Simulation summary

crystal  symmetry  system  functional  remark  isotropic part of the sodium-23 hyperfine tensor [MHz]  axial component (A∥ − A_iso)/2 of the sodium-23 hyperfine tensor [MHz]
alpha-quartz SiO2  P3221  C on O's site next to interstitial Na, charge 0, spin 1/2, about C1 symmetry, nucleus: Na with 4 O at 2.07 to 2.34 Å, part of the defect, 4.84 Å from the atom with the most spin  DFT-HSE06  the isotropic part lacks core polarization  -0.16  0.16